Calculated properties

According to r²SCAN+rVV10 with HSE06 band edges, a Zn vacancy in In2ZnSe2S2 in No. 1 (under the most favorable growth conditions for the defect) (remark: further charges may be stable) has a formation energy with Fermi level in mid gap of 1.47 eV.